## Al$_3$InAs$_4$ (P-43m, cubic), zirconium-for-aluminum substitution ($\mathrm{Zr_{Al}}$), ordered phase of the alloy
r2SCAN meta-GGA results
distance between Zr and its nearest neighbor As in the +1 charge state: 2.61 Å
magnitude of the Zr displacement from its lattice site for defect charge +1: 0.02 Å
distance between Zr and its nearest neighbor As in the 0 charge state: 2.63 Å
magnitude of the Zr displacement from its lattice site for defect charge 0: 0.02 Å